Computed values

When Co4Ge (cobalt germanide) [C2/c] (spin polarisation off) is calculated with PBEsol, the average volume per atom is 11 Å³ per atom. We ran PBEsol on Cs2Cu2ZrTe4 [C222] and found that its average volume per atom is 32 Å³ per atom. When AuCu3-type PuAl3 is calculated with r2SCAN-L (remark: not the ground state), the average volume per atom is 19 Å³ per atom. We ran LDA on TiCl2 [Fmm2] (+1% biaxial strain in the (010) plane) and found that its average volume per atom is 18 Å³ per atom.